Relaxed structures from a DFT study of interstitial Mo at the perfect screw dislocation in Si (Fd-3m)

They can include metastable forms and reference structures, such as a clean host or a free molecule. Learned potentials proposed many of the starting structures, and made any amorphous part.

The defect in the dipole's cell (MoSi576, charge +2, net moment 1 μB), relaxed in r2SCAN:
577
Lattice="20.3435 -18.8596 1.9249 19.8426 18.8596 -1.9245 0 0 15.3992" pbc="T T T"
Si 28.889 9.813 -0.952
Si 13.282 8.963 -0.692
Si 26.654 9.074 -0.732
Si 13.276 6.608 -0.626
Si 15.502 9.765 -0.552
Si 24.41 13.008 -0.576
Si 17.761 5.873 -0.462
Si 24.437 5.925 -0.53
Si 19.978 6.679 -0.451
Si 19.971 9.037 -0.496
Si 22.193 9.842 -0.536
Si 15.503 12.123 -0.519
Si 22.188 12.201 -0.486
Si 17.719 12.933 -0.457
Si 17.787 3.518 -0.32
Si 17.7 15.293 -0.338
Si 19.911 16.102 -0.298
Si 19.846 18.454 -0.052
Si 13.566 -0.453 0.048
Si 32.237 0.311 -0.03
Si 15.73 0.362 -0.028
Si 39.054 0.399 0.006
Si 5.594 0.441 0.081
Mo 34.587 1.143 0.152
Si 28.797 0.537 0.284
Si 24.649 -3.502 0.394
Si 13.5 -2.812 0.36
Si 5.485 2.786 0.359
Si 34.485 3.554 0.396
Si 26.871 -2.694 0.541
Si 11.315 -3.701 0.644
Si 32.248 2.629 0.632
Si 7.716 3.51 0.609
Si 11.303 -6.02 0.719
Si 7.709 5.885 0.703
Si 29.142 -6.672 0.838
Si 30.013 6.667 0.856
Si 30.019 9.027 0.925
Si 9.052 -6.687 1.045
Si 9.923 6.652 1.05
Si 9.924 9.015 0.969
Si 31.354 -5.903 1.182
Si 27.76 6.005 1.176
Si 12.159 9.758 1.19
Si 25.544 9.848 1.24
Si 31.348 -3.528 1.283
Si 12.2 2.677 1.349
Si 27.749 3.686 1.257
Si 14.406 5.842 1.344
Si 25.543 12.213 1.3
Si 6.761 -2.664 1.378
Si 16.629 6.64 1.439
Si 23.321 6.705 1.405
Si 16.624 8.997 1.388
Si 23.317 9.063 1.371
Si 18.843 9.804 1.426
Si 14.376 12.905 1.392
Si 4.544 -3.488 1.499
Si 33.579 -2.811 1.537
Si 25.565 2.794 1.533
Si 14.421 3.484 1.492
Si 21.102 5.9 1.48
Si 18.836 12.163 1.466
Si 21.054 12.965 1.461
Si 10.281 -0.549 1.603
Si 18.913 2.733 1.637
Si 21.125 3.543 1.616
Si 21.027 15.32 1.601
Si 25.508 0.434 1.84
Si 33.345 -0.481 1.863
Si 23.341 -0.382 1.915
Si 2.194 0.417 1.905
Si 12.4 0.353 1.883
Si 18.986 0.382 1.904
Si 16.779 -0.432 1.954
Si 6.673 -0.339 2.028
Si 35.749 0.322 2.023
Si 19.165 -16.116 2.189
Si 21.375 -15.303 2.205
Si 21.28 -3.539 2.208
Si 16.829 -2.786 2.187
Si 21.349 -12.948 2.333
Si 19.089 -6.698 2.339
Si 14.616 -3.588 2.29
Si 23.491 -2.724 2.256
Si 35.621 2.719 2.3
Si 4.362 3.576 2.286
Si 14.66 -12.961 2.439
Si 16.903 -12.214 2.366
Si 23.568 -12.146 2.409
Si 16.875 -9.853 2.424
Si 23.567 -9.788 2.441
Si 19.1 -9.056 2.382
Si 14.629 -5.944 2.421
Si 21.308 -5.894 2.35
Si 25.791 -6.626 2.514
Si 10.151 -2.772 2.511
Si 12.409 -9.088 2.623
Si 25.786 -8.981 2.579
Si 12.413 -6.739 2.631
Si 28.043 -3.494 2.584
Si 31.138 3.497 2.637
Si 28.029 -5.863 2.703
Si 8.81 2.868 2.655
Si 31.146 5.858 2.714
Si 28.808 0.555 2.81
Si 8.707 0.562 2.932
Si 28.89 9.828 2.904
Si 7.932 -5.868 3.035
Si 11.056 5.848 3.042
Si 32.504 -6.75 3.105
Si 28.89 2.86 3.101
Si 26.659 9.074 3.145
Si 7.944 -3.499 3.154
Si 30.251 -2.77 3.233
Si 11.058 3.482 3.183
Si 13.28 6.631 3.229
Si 26.658 6.717 3.16
Si 13.275 8.993 3.163
Si 24.436 5.931 3.328
Si 19.969 9.03 3.348
Si 15.501 9.775 3.297
Si 22.19 9.834 3.31
Si 15.495 12.132 3.329
Si 24.407 12.997 3.262
Si 17.754 5.865 3.385
Si 19.974 6.672 3.393
Si 22.186 12.193 3.359
Si 17.715 12.928 3.403
Si 34.705 -3.598 3.455
Si 36.925 -2.824 3.541
Si 3.393 -2.719 3.479
Si 15.561 2.696 3.472
Si 17.777 3.508 3.525
Si 24.452 3.575 3.457
Si 17.698 15.283 3.54
Si 22.243 2.766 3.562
Si 19.905 16.103 3.56
Si 26.771 -0.343 3.713
Si 3.239 -0.379 3.82
Si 15.602 0.354 3.83
Si 22.292 0.415 3.829
Si 39.099 0.391 3.834
Si 19.836 18.453 3.835
Si 13.377 -0.459 3.93
Si 36.911 -0.481 3.857
Si 20.102 -0.404 3.856
Si 5.404 0.437 3.898
Si 32.486 0.375 3.918
Si 22.497 -16.093 4.104
Si 18.01 -15.348 4.128
Si 17.951 -3.569 4.126
Si 20.162 -2.756 4.105
Si 24.636 -3.488 4.241
Si 13.486 -2.804 4.209
Si 30.373 -0.551 4.157
Si 5.472 2.795 4.211
Si 18.002 -12.989 4.28
Si 24.687 -12.93 4.336
Si 20.225 -12.182 4.267
Si 20.219 -9.823 4.31
Si 15.754 -6.724 4.334
Si 22.438 -6.658 4.299
Si 17.972 -5.925 4.259
Si 34.479 3.498 4.267
Si 13.533 -12.239 4.441
Si 15.757 -9.082 4.367
Si 22.442 -9.019 4.352
Si 24.66 -5.851 4.396
Si 26.856 -2.668 4.362
Si 26.91 -12.148 4.507
Si 13.538 -9.882 4.499
Si 26.91 -9.793 4.519
Si 11.254 -3.525 4.458
Si 32.273 2.689 4.463
Si 7.656 3.686 4.496
Si 11.262 -5.9 4.555
Si 7.668 6.005 4.569
Si 29.147 -6.686 4.692
Si 30.013 6.657 4.704
Si 29.139 -9.045 4.766
Si 9.928 9.024 4.821
Si 30.015 9.02 4.771
Si 9.047 -6.668 4.903
Si 9.92 6.666 4.895
Si 31.399 -6.026 5.019
Si 27.798 5.885 5.038
Si 31.41 -3.707 5.096
Si 27.801 3.511 5.142
Si 12.158 9.77 5.067
Si 25.528 9.872 5.088
Si 6.771 -2.697 5.197
Si 12.21 2.647 5.226
Si 14.406 5.829 5.191
Si 16.625 8.995 5.235
Si 23.311 9.065 5.222
Si 25.528 12.226 5.153
Si 4.55 -3.505 5.335
Si 14.429 3.466 5.346
Si 21.094 5.905 5.329
Si 16.628 6.635 5.288
Si 23.312 6.707 5.256
Si 18.848 9.794 5.276
Si 18.846 12.151 5.314
Si 14.381 12.906 5.254
Si 21.063 12.966 5.308
Si 33.594 -2.819 5.388
Si 25.572 2.784 5.385
Si 21.042 15.323 5.447
Si 8.687 0.532 5.452
Si 18.905 2.734 5.483
Si 21.115 3.549 5.463
Si 33.658 -0.464 5.727
Si 6.568 -0.373 5.732
Si 18.967 0.382 5.73
Si 25.686 0.44 5.658
Si 16.777 -0.436 5.756
Si 23.461 -0.375 5.757
Si 2.197 0.415 5.805
Si 35.814 0.367 5.789
Si 12.296 0.322 5.877
Si 19.151 -16.121 6.022
Si 21.369 -15.314 6.043
Si 16.822 -2.786 6.027
Si 14.611 -3.594 6.135
Si 21.289 -3.53 6.063
Si 23.504 -2.717 6.114
Si 35.672 2.709 6.101
Si 4.354 3.574 6.139
Si 21.351 -12.958 6.181
Si 16.88 -12.212 6.229
Si 19.098 -9.051 6.236
Si 19.092 -6.693 6.193
Si 21.312 -5.888 6.203
Si 14.655 -13.006 6.33
Si 23.571 -12.155 6.258
Si 16.877 -9.853 6.279
Si 23.564 -9.798 6.29
Si 14.629 -5.949 6.262
Si 12.404 -9.089 6.446
Si 25.791 -9.015 6.422
Si 12.405 -6.731 6.432
Si 25.785 -6.653 6.358
Si 28.007 -3.503 6.405
Si 8.82 2.754 6.362
Si 28.01 -5.869 6.546
Si 10.16 -2.882 6.504
Si 31.108 3.494 6.485
Si 31.13 5.861 6.572
Si 30.353 -0.581 6.675
Si 10.262 -0.577 6.781
Si 28.887 9.816 6.75
Si 7.915 -5.863 6.895
Si 30.254 -2.889 6.935
Si 11.04 5.844 6.884
Si 32.503 -6.736 7.003
Si 7.913 -3.498 7.033
Si 11.027 3.476 7.005
Si 26.649 6.726 6.962
Si 13.283 8.961 7.008
Si 26.653 9.075 6.968
Si 28.901 2.76 7.089
Si 13.276 6.606 7.074
Si 15.502 9.765 7.147
Si 24.41 13.008 7.124
Si 17.761 5.873 7.237
Si 24.435 5.926 7.169
Si 19.979 6.677 7.249
Si 19.973 9.034 7.204
Si 22.193 9.841 7.163
Si 15.504 12.123 7.179
Si 22.188 12.201 7.214
Si 17.724 12.916 7.246
Si 34.708 -3.6 7.311
Si 3.415 -2.722 7.321
Si 15.578 2.704 7.332
Si 24.447 3.57 7.304
Si 36.917 -2.791 7.406
Si 22.235 2.765 7.403
Si 17.788 3.518 7.38
Si 17.711 15.269 7.366
Si 19.915 16.098 7.404
Si 32.385 0.32 7.593
Si 22.287 0.412 7.635
Si 13.566 -0.453 7.747
Si 3.372 -0.379 7.679
Si 20.08 -0.404 7.684
Si 26.658 -0.374 7.704
Si 36.88 -0.44 7.684
Si 15.731 0.362 7.671
Si 39.064 0.387 7.711
Si 19.856 18.45 7.652
Si 5.595 0.441 7.78
Si 22.484 -16.091 7.959
Si 18.038 -15.336 7.985
Si 17.941 -3.564 7.973
Si 20.153 -2.755 7.951
Si 28.772 0.536 7.985
Si 18.014 -12.982 8.126
Si 20.232 -12.178 8.114
Si 22.438 -6.662 8.149
Si 17.964 -5.921 8.108
Si 24.644 -3.505 8.095
Si 13.5 -2.812 8.06
Si 5.486 2.786 8.056
Si 34.519 3.476 8.082
Si 24.688 -12.929 8.195
Si 20.223 -9.822 8.158
Si 15.75 -9.08 8.218
Si 22.444 -9.019 8.2
Si 15.744 -6.722 8.185
Si 24.66 -5.863 8.243
Si 26.864 -2.696 8.238
Si 32.305 2.646 8.243
Si 13.518 -12.221 8.292
Si 11.315 -3.701 8.343
Si 7.716 3.51 8.307
Si 26.904 -12.129 8.405
Si 13.521 -9.859 8.352
Si 26.907 -9.778 8.396
Si 11.303 -6.021 8.418
Si 7.709 5.885 8.402
Si 29.144 -6.672 8.537
Si 29.143 -9.036 8.617
Si 30.011 6.674 8.561
Si 30.019 9.032 8.629
Si 9.052 -6.685 8.746
Si 9.924 6.652 8.749
Si 9.924 9.015 8.669
Si 31.361 -5.911 8.882
Si 27.759 6.008 8.875
Si 12.16 9.756 8.891
Si 25.544 9.849 8.94
Si 31.356 -3.54 8.972
Si 12.2 2.677 9.048
Si 27.746 3.689 8.957
Si 14.407 5.841 9.044
Si 25.543 12.213 9
Si 6.761 -2.665 9.078
Si 16.629 6.639 9.138
Si 23.322 6.705 9.106
Si 16.625 8.996 9.087
Si 23.317 9.063 9.072
Si 18.845 9.798 9.128
Si 14.379 12.903 9.095
Si 4.543 -3.488 9.199
Si 33.583 -2.808 9.238
Si 25.564 2.794 9.234
Si 14.42 3.483 9.192
Si 21.103 5.9 9.181
Si 18.839 12.154 9.169
Si 21.055 12.963 9.162
Si 10.281 -0.549 9.302
Si 18.913 2.733 9.338
Si 21.125 3.543 9.318
Si 21.029 15.318 9.304
Si 33.476 -0.464 9.536
Si 25.498 0.434 9.542
Si 23.334 -0.382 9.618
Si 2.2 0.416 9.606
Si 12.4 0.353 9.583
Si 18.986 0.383 9.605
Si 35.69 0.368 9.592
Si 16.779 -0.432 9.654
Si 6.673 -0.34 9.728
Si 19.159 -16.121 9.88
Si 21.369 -15.304 9.9
Si 21.278 -3.539 9.908
Si 16.829 -2.785 9.887
Si 21.349 -12.949 10.032
Si 19.088 -6.699 10.039
Si 14.616 -3.588 9.99
Si 23.488 -2.724 9.956
Si 35.659 2.712 9.95
Si 4.365 3.576 9.982
Si 16.88 -12.218 10.073
Si 23.567 -12.146 10.108
Si 16.875 -9.859 10.125
Si 23.566 -9.788 10.14
Si 19.097 -9.056 10.082
Si 14.629 -5.943 10.121
Si 21.306 -5.894 10.05
Si 14.657 -13.02 10.161
Si 25.791 -6.627 10.213
Si 10.15 -2.772 10.211
Si 12.41 -9.086 10.325
Si 25.786 -8.982 10.278
Si 12.413 -6.738 10.331
Si 28.04 -3.497 10.28
Si 31.156 3.478 10.29
Si 28.028 -5.863 10.402
Si 8.809 2.868 10.354
Si 31.153 5.845 10.407
Si 28.797 0.568 10.491
Si 8.706 0.562 10.632
Si 28.891 9.826 10.608
Si 7.933 -5.868 10.737
Si 11.056 5.848 10.741
Si 32.508 -6.753 10.806
Si 28.904 2.869 10.794
Si 26.66 9.075 10.846
Si 7.944 -3.499 10.855
Si 30.253 -2.784 10.912
Si 11.057 3.482 10.883
Si 13.28 6.631 10.93
Si 26.659 6.718 10.86
Si 13.276 8.993 10.865
Si 24.437 5.931 11.029
Si 15.503 9.772 10.997
Si 22.19 9.834 11.011
Si 15.497 12.127 11.029
Si 24.407 12.997 10.963
Si 17.755 5.865 11.085
Si 19.974 6.671 11.095
Si 19.97 9.029 11.051
Si 22.187 12.192 11.06
Si 17.715 12.93 11.1
Si 34.712 -3.601 11.152
Si 36.93 -2.821 11.228
Si 3.393 -2.72 11.181
Si 15.561 2.696 11.173
Si 17.777 3.508 11.226
Si 24.455 3.576 11.159
Si 17.694 15.286 11.229
Si 22.245 2.766 11.264
Si 19.902 16.103 11.261
Si 36.897 -0.473 11.413
Si 26.772 -0.342 11.411
Si 3.24 -0.38 11.523
Si 15.602 0.354 11.53
Si 22.29 0.415 11.532
Si 39.09 0.385 11.535
Si 19.829 18.454 11.532
Si 13.377 -0.459 11.629
Si 20.1 -0.403 11.558
Si 5.404 0.437 11.6
Si 32.514 0.358 11.6
Si 22.501 -16.093 11.796
Si 18.033 -15.341 11.837
Si 17.95 -3.569 11.826
Si 20.162 -2.755 11.805
Si 30.382 -0.557 11.784
Si 24.639 -3.486 11.94
Si 13.486 -2.804 11.909
Si 5.471 2.795 11.91
Si 34.515 3.492 11.931
Si 18.011 -12.985 11.974
Si 24.69 -12.929 12.034
Si 20.23 -12.178 11.966
Si 20.223 -9.82 12.008
Si 15.754 -6.724 12.033
Si 22.439 -6.656 11.999
Si 17.972 -5.924 11.958
Si 13.536 -12.237 12.13
Si 15.756 -9.082 12.065
Si 22.445 -9.016 12.051
Si 24.662 -5.848 12.095
Si 26.859 -2.665 12.06
Si 32.303 2.677 12.128
Si 26.912 -12.146 12.206
Si 13.537 -9.884 12.201
Si 26.913 -9.79 12.218
Si 11.254 -3.524 12.158
Si 7.656 3.686 12.195
Si 11.262 -5.898 12.254
Si 7.668 6.005 12.268
Si 29.152 -6.68 12.391
Si 30.02 6.642 12.4
Si 29.142 -9.04 12.465
Si 9.928 9.025 12.52
Si 30.02 9.009 12.472
Si 9.048 -6.669 12.605
Si 9.92 6.667 12.595
Si 31.406 -6.015 12.717
Si 27.801 5.886 12.738
Si 31.422 -3.692 12.789
Si 27.814 3.513 12.839
Si 12.157 9.774 12.767
Si 25.528 9.872 12.789
Si 6.771 -2.696 12.898
Si 12.21 2.647 12.925
Si 14.406 5.829 12.891
Si 16.625 8.994 12.936
Si 23.311 9.065 12.923
Si 25.529 12.225 12.854
Si 4.551 -3.505 13.037
Si 14.429 3.466 13.046
Si 21.095 5.904 13.03
Si 16.628 6.635 12.988
Si 23.312 6.707 12.957
Si 18.847 9.798 12.976
Si 18.843 12.157 13.014
Si 14.381 12.897 12.954
Si 21.062 12.967 13.008
Si 33.619 -2.813 13.1
Si 25.583 2.785 13.085
Si 21.04 15.325 13.146
Si 8.687 0.532 13.153
Si 18.905 2.734 13.183
Si 21.116 3.549 13.164
Si 33.696 -0.458 13.429
Si 6.569 -0.373 13.433
Si 18.966 0.382 13.431
Si 25.692 0.441 13.358
Si 35.895 0.372 13.382
Si 16.776 -0.435 13.457
Si 23.465 -0.374 13.458
Si 2.193 0.414 13.507
Si 12.296 0.323 13.576
Si 19.18 -16.123 13.716
Si 21.389 -15.313 13.741
Si 16.822 -2.786 13.727
Si 35.745 2.696 13.722
Si 14.611 -3.593 13.835
Si 21.291 -3.529 13.762
Si 23.507 -2.716 13.814
Si 4.357 3.574 13.841
Si 21.359 -12.956 13.878
Si 16.887 -12.209 13.921
Si 19.101 -9.049 13.934
Si 19.094 -6.691 13.892
Si 21.314 -5.886 13.902
Si 14.665 -13.01 14.014
Si 23.577 -12.152 13.957
Si 16.879 -9.851 13.976
Si 23.568 -9.795 13.989
Si 14.628 -5.948 13.961
Si 12.402 -9.084 14.141
Si 25.795 -9.012 14.122
Si 12.404 -6.727 14.131
Si 25.788 -6.649 14.056
Si 28.012 -3.498 14.103
Si 8.819 2.755 14.062
Si 28.014 -5.866 14.245
Si 10.16 -2.882 14.204
Si 31.142 3.46 14.182
Si 30.313 -0.579 14.263
Si 31.138 5.838 14.27
Si 10.263 -0.577 14.481
Si 7.916 -5.863 14.595
Si 30.263 -2.881 14.629
Si 11.039 5.844 14.583
Si 32.5 -6.731 14.704
Si 7.913 -3.497 14.734
Si 11.026 3.477 14.704
Si 26.651 6.725 14.662
Si 28.915 2.763 14.791
Si 34.705 -3.613 15.018
Si 3.413 -2.721 15.021
Si 15.577 2.704 15.031
Si 24.45 3.57 15.001
Si 36.9 -2.786 15.084
Si 22.238 2.765 15.102
Si 22.289 0.412 15.334
Si 3.37 -0.378 15.38
Si 20.081 -0.404 15.383
Si 26.675 -0.371 15.401
Si 36.871 -0.439 15.357
Si 22.489 -16.092 15.662
Si 18.085 -15.332 15.681
Si 17.942 -3.564 15.672
Si 20.154 -2.755 15.65
Si 18.025 -12.979 15.815
Si 20.241 -12.174 15.81
Si 22.441 -6.66 15.848
Si 17.965 -5.921 15.807
Si 24.689 -12.929 15.895
Si 20.227 -9.818 15.855
Si 15.751 -9.08 15.914
Si 22.448 -9.017 15.899
Si 15.745 -6.721 15.884
Si 24.663 -5.86 15.942
Si 13.511 -12.214 15.959
Si 13.519 -9.851 16.046
Si 26.904 -12.128 16.105
Si 26.907 -9.778 16.096
Si 29.142 -9.036 16.317
